First-principles data

* initially bare cubic TaN(100), then modified (added F: 1.3 per nm²), recoil ejection of F from the surface, 6.29 eV F recoil perpendicular to and away from the surface, outermost site, 1 F–Ta surface bond, cell area 0.77 nm², 0 K, one run: r2SCAN molecular dynamics (remark: the fragment may still share charge with the slab where its flight was stopped) restoring force on the fluorine atom at t = 7 fs 3.16 eV/Å, restoring force on the fluorine atom at t = 15.13 fs 2.29 eV/Å, restoring force on the fluorine atom at t = 23.03 fs 1.60 eV/Å, restoring force on the fluorine atom at t = 33.92 fs 0.85 eV/Å, restoring force on the fluorine atom at t = 46.02 fs 0.45 eV/Å